NbV<sub>5</sub>C<sub>2</sub>N<sub>4</sub> [Amm2] by DFT-PBEsol → enthalpy of formation -0.8 eV per atom
BaLu<sub>2</sub>S<sub>4</sub> (barium lutetium sulfide) [Fd-3m] by DFT-r2SCAN → enthalpy of formation -2.3 eV per atom
CaInSe<sub>2</sub> (calcium indium selenide) [P4/mmm] by DFT-HSE06 (remark: doubtful: it includes the strain energy of another functional's geometry) → enthalpy of formation -1.3 eV per atom
In4Co [I4/mmm] by WC → enthalpy of formation 0.1 eV per atom
In<sub>5</sub>Al<sub>3</sub>P<sub>8</sub> (indium aluminum phosphide) [R3m] by PET-MAD-S 1.6 (machine-learned potential) → enthalpy of formation -0.5 eV per atom
tripotassium orthovanadate (K<sub>3</sub>VO<sub>4</sub>) [Imm2] by DFT (LDA) → enthalpy of formation -2.3 eV per atom
In5N2AsSb2 [Cm] by r²SCAN+SOC (remark: doubtful: it includes the strain energy of another functional's geometry) → enthalpy of formation 0.0 eV per atom
ScYCSe [P6<sub>3</sub>mc] by DFT (LDA) → enthalpy of formation -1.2 eV per atom
Ta<sub>2</sub>Nb<sub>2</sub>GeSi [P4mm] by DFT-r2SCAN → enthalpy of formation -0.4 eV per atom
BaAsF [Cmcm] by DFT (LDA) (remark: doubtful: it includes the strain energy of another functional's geometry) → enthalpy of formation -2.5 eV per atom
CdSnF<sub>6</sub> (cadmium tin fluoride) [Fm-3m] by PBEsol+D3(BJ)-ATM → enthalpy of formation -2.4 eV per atom
Ba2CaCl6 [P-62m] by PET-OMat-S (machine-learned potential) → enthalpy of formation -2.6 eV per atom
NaTaSe<sub>2</sub> (sodium tantalum selenide) [P-6m2] by DFT-r2SCAN → enthalpy of formation -1.1 eV per atom
MgCd2ZnO4 [R3m] by DFT-HSE06 → enthalpy of formation -1.5 eV per atom
GaAlNSb [P-4m2] by DFT-HSE06 → enthalpy of formation -0.1 eV per atom
Ti<sub>2</sub>Mo<sub>2</sub>Cu intermetallic [I4/mmm] by DFT (LDA) (remark: doubtful: it includes the strain energy of another functional's geometry) → enthalpy of formation -0.1 eV per atom